{"formula": "La₂PdAs₂", "sg": "P6₃/mmc", "xc": "PBEsol", "volume [Å³ per atom]": 24}
{"formula": "MgBe₃Se₄", "sg": "P4̄3m", "case": "(001) in-plane biaxial strain of +1.5%", "xc": "B1WC", "theoretical smallest direct gap [eV]": 3.416, "energy relative to the unstrained cell [meV/atom]": 2.658, "mean in-plane stress, positive in tension [GPa]": 1.525}
{"formula": "MnP-type MoAs", "xc": "PBEsol+DMFT", "largest lasting moment of a d shell in the paramagnet [μB]": 0.155, "largest instantaneous moment of a d shell [μB]": 1.760, "mass enhancement of the quasiparticles": 1.141}
{"formula": "USbBi", "sg": "P4/nmm", "case": "+2.4% biaxial strain in the (001) plane", "xc": "r2SCAN", "density of states within about 0.4 eV of the Fermi level [states/eV per atom]": 1.306, "largest spin moment on one atom [μB]": 2.511, "energy relative to the unstrained cell [meV/atom]": 11.64, "mean in-plane stress, positive in tension [GPa]": 2.083}
{"formula": "In5AlP4Sb2", "sg": "P3m1", "xc": "MS1", "formation energy [eV per atom]": -0.2}
{"formula": "CoCu3Al6", "sg": "P3m1", "xc": "SevenNet-0 (machine-learned potential)", "formation energy [eV per atom]": -0.3}
{"formula": "Zr₂PdSi₂", "sg": "Immm", "case": "+3% [010] uniaxial strain", "xc": "r2SCAN", "volume [Å³ per atom]": 17}
{"formula": "Al₄BN₄As", "sg": "R3m", "case": "P = 1 GPa", "xc": "PBEsol", "reflectance at 589 nm [%]": 23.21, "refractive index at 589 nm": 2.046, "extinction coefficient at 589 nm": 1.174, "refractive index at 193 nm": 1.847, "extinction coefficient at 193 nm": 1.158}
{"formula": "chalcopyrite CdGeAs₂", "sg": "I4̄2d", "xc": "PBEsol+D3", "theoretical band gap [eV]": 0.0, "measured": "band gap 0.53 eV (0 K)"}
{"formula": "SrMn₃O₄", "sg": "Cmmm", "xc": "PBEsol+U", "theoretical band gap [eV]": 0.0}
{"formula": "Cs₂HfI₃Cl₃", "sg": "Fmm2", "xc": "GW (G₀W₀@HSE06)", "theoretical smallest direct gap [eV]": 4.859}
{"formula": "CuGeIn2O5", "sg": "P3m1", "xc": "LDA", "theoretical band gap [eV]": 0.0}
{"formula": "BaSrAgBi", "sg": "F-43m", "case": "+1% biaxial strain in the (111) plane", "xc": "LAK", "theoretical smallest direct gap [eV]": 0.545}
{"formula": "IrMn7", "sg": "Fm-3m", "xc": "PBEsol+DMFT", "largest lasting moment of a d shell in the paramagnet [μB]": 0.934, "largest instantaneous moment of a d shell [μB]": 2.282, "mass enhancement of the quasiparticles": 2.076}
{"formula": "ZrAgF₆", "sg": "Fm3̄m", "xc": "rSCAN", "density of states within about 0.2 eV of the Fermi level [states/eV per atom]": 0.736}
{"formula": "UPt₄Au", "sg": "F4̄3m", "xc": "MS1", "density of states within about 0.2 eV of the Fermi level [states/eV per atom]": 0.774, "spin polarisation near the Fermi level [%]": 65.67, "largest spin moment on one atom [μB]": 1.632}
{"formula": "FeAu₉Cu₂", "sg": "P4/mmm", "xc": "EAM (force field)", "volume [Å³ per atom]": 16}
{"formula": "MgSc2Rh", "sg": "P4/mmm", "xc": "HSE06", "shear modulus (Hill average) [GPa]": 33.24, "Young's modulus (Hill average) [GPa]": 86.86, "elastic constant C11 [GPa]": 127.5, "elastic constant C12 [GPa]": 69.39, "elastic constant C13 [GPa]": 62.05, "elastic constant C33 [GPa]": 72.55}
{"formula": "Mn2Co3Ge", "sg": "P63/mmc", "xc": "PBEsol", "density of states within about 0.4 eV of the Fermi level [states/eV per atom]": 1.165, "spin polarisation near the Fermi level [%]": -35.24, "largest spin moment on one atom [μB]": 3.321}
{"formula": "Ni₃Ag₆InSb", "sg": "Cm", "case": "+0.5% [010] uniaxial strain", "xc": "HSE06", "volume [Å³ per atom]": 16}
{"formula": "ZrSi5Ge6", "sg": "C222", "xc": "PET-OMat-S (machine-learned potential)", "formation energy [eV per atom]": 0.2}
{"formula": "V₂Au", "sg": "C2/m", "xc": "SevenNet-0 (machine-learned potential)", "shear modulus (Hill average) [GPa]": 40.07, "Young's modulus (Hill average) [GPa]": 112.1, "Poisson's ratio (Hill average)": 0.399, "longitudinal speed of sound in a polycrystal [km/s]": 4.630, "transverse speed of sound in a polycrystal [km/s]": 1.898, "elastic Debye temperature [K]": 260.1}
{"formula": "Ni₂Ge", "sg": "P4/nmm", "case": "(001) in-plane biaxial strain of +1%", "xc": "MS0", "theoretical band gap [eV]": 0.0}
{"formula": "4H-Ge", "sg": "P6₃/mmc", "case": "+3% [0001]/[112̄0] shear strain", "xc": "r2SCAN", "energy relative to the unstrained cell [meV/atom]": 3.027, "shear stress [GPa]": 1.402}